Computed values

At the r2SCAN+rVV10 level, the SnS-type monolayer Sn₂SeTe with Sn and Se in the upper half and Sn and Te in the lower half (uniform polarization reversal at fixed lattice, s is the path length over all atoms) (remark: not checked against measurements) shows an energy at s = 0.1 Å relative to the initial state of 7.4 meV per 4-atom cell, an energy at s = 0.2 Å relative to the initial state of 29.9 meV per 4-atom cell, an energy at s = 0.32 Å relative to the initial state of 54.0 meV per 4-atom cell, an energy at s = 0.42 Å relative to the initial state of 67.7 meV per 4-atom cell and an energy at s = 0.52 Å relative to the initial state of 71.3 meV per 4-atom cell.